| compound | space group | case | functional | remark | result |
|---|---|---|---|---|---|
| Al5Cu2 | R-3m, rhombohedral | V_Cu×, 49-atom cell | DFT-HSE06 | - | density of states within about 0.4 eV of the Fermi energy 0.285 states/eV per atom |
| Al3Ag5 | I4mm, tetragonal | - | vdW-DF-C09 | - | density of states within about 0.4 eV of the Fermi energy 0.257 states/eV per atom |
| Ru5CrSi4 | P4/mmm, tetragonal | V_Ru× (site 2 of 3), 40-atom cell | r²SCAN+rVV10 | not the ground state | density of states within about 0.4 eV of the Fermi energy 0.372 states/eV per atom; spin polarization near the Fermi level 47.69 %; M_tot per cell 10.96 Bohr magnetons; largest single-site spin moment (m_max) 2.878 Bohr magnetons |
| NiIrCaP2 | I-4m2, tetragonal | - | DFT-HSE06 | - | density of states within about 0.4 eV of the Fermi energy 0.367 states/eV per atom |
| HfNbTi2O8 | C222 | neutral O interstitial, 36-atom cell | DFT-r2SCAN | - | density of states within about 0.4 eV of the Fermi energy 0.258 states/eV per atom; spin polarization near the Fermi level 32.16 %; M_tot per cell 0.951 Bohr magnetons; largest single-site spin moment (m_max) 0.181 Bohr magnetons |
| 2H-TaS2 | - | Sb_S, 1 in 16 | DFT-r2SCAN | doubtful: the cells may differ in a second way, such as a distortion that only some of them made, so their differences needn't come from the stated change | density of states within about 0.4 eV of the Fermi energy 0.569 states/eV per atom |
| Ni2Y5Te | Fmmm, orthorhombic | - | vdW-DF-cx | - | density of states within about 0.4 eV of the Fermi energy 1.007 states/eV per atom |
| CoCr3Nb2 | R-3m, rhombohedral | - | DFT-HSE06 | - | density of states within about 0.4 eV of the Fermi energy 0.816 states/eV per atom |
| Al6PtRh5 | C2/m, monoclinic | Pb_Al (next to 6 Al, 2 Pt and 6 Rh), 1 in 18 | DFT-r2SCAN | - | density of states within about 0.4 eV of the Fermi energy 0.281 states/eV per atom |
| SnCuBaSb | P21/m, monoclinic | V_Ba×, 32-atom cell | DFT-HSE06 | - | density of states within about 0.4 eV of the Fermi energy 0.332 states/eV per atom |
| Ta5Ru6Ni | Immm | neutral Ru vacancy (next to 1 Ni, 5 Ru and 7 Ta), 24-atom cell | DFT-PBEsol | - | density of states within about 0.4 eV of the Fermi energy 0.639 states/eV per atom |
| Fe3Sr2O3S2 | Pbam, orthorhombic | V_O× (6-fold site), 40-atom cell | DFT-r2SCAN | - | density of states within about 0.4 eV of the Fermi energy 0.239 states/eV per atom; spin polarization near the Fermi level -64.47 %; M_tot per cell 45.15 Bohr magnetons; largest single-site spin moment (m_max) 3.533 Bohr magnetons |
| ZrLaGe | I4/mmm, tetragonal | - | MS0 | - | density of states within about 0.4 eV of the Fermi energy 1.199 states/eV per atom |
| SnCd4S4Se | R3m, rhombohedral | Cd_S× (site 1 of 4), 30-atom cell | DFT-r2SCAN | - | density of states within about 0.4 eV of the Fermi energy 0.203 states/eV per atom |
| Al2Cu4TiSc | P4/mmm, tetragonal | - | r²SCAN+rVV10 | - | density of states within about 0.4 eV of the Fermi energy 0.296 states/eV per atom |
| Ta5Si3N | P63/mcm, hexagonal | vanadium substitutional on Ta (17-fold site), 10% V | DFT-r2SCAN | - | density of states within about 0.4 eV of the Fermi energy 0.389 states/eV per atom |
| CaNbO3 | R-3m | - | DFT-PBEsol | - | density of states within about 0.4 eV of the Fermi energy 0.234 states/eV per atom |
| GaAlZr6P | P-6, hexagonal | - | LAK | - | density of states within about 0.4 eV of the Fermi energy 0.798 states/eV per atom |
| Bi2Te3-type In2Te3 | - | Cd_In, 1 in 14 | r²SCAN+D3(BJ) | - | density of states within about 0.4 eV of the Fermi energy 0.325 states/eV per atom |
| Ga3Ti7Hf3Sb3 | P-62m, hexagonal | - | optB86b-vdW | - | density of states within about 0.4 eV of the Fermi energy 0.785 states/eV per atom |
| Pd13Pt3 | Amm2, orthorhombic | He_i×, 32-atom cell | DFT-r2SCAN | - | density of states within about 0.4 eV of the Fermi energy 1.527 states/eV per atom |
| Zn4Ag4TaSc7 | C2/m, monoclinic | far pair | DFT-PBEsol | - | density of states within about 0.4 eV of the Fermi energy 0.902 states/eV per atom; pairwise interaction energy ΔE_int (positive = repulsive) -0.008 eV |
| Na2CoS2 | Ibam | As substituting for S, 1 in 12 | DFT-PBEsol | - | density of states within about 0.4 eV of the Fermi energy 0.625 states/eV per atom; spin polarization near the Fermi level -30.88 %; M_tot per cell 12.38 Bohr magnetons; largest single-site spin moment (m_max) 2.058 Bohr magnetons |
| Ti6NO | P-31c, trigonal | - | DFT-HSE06 | - | density of states within about 0.4 eV of the Fermi energy 0.347 states/eV per atom |